Computed values

crystal & symmetry & functional & lowest ω_opt(Γ) (< 0 if imaginary) [cm⁻¹] \\
\hline
SbAl₂NP₂ & No. 119 & PET-OMAD-S (machine-learned potential) & 50.53 \\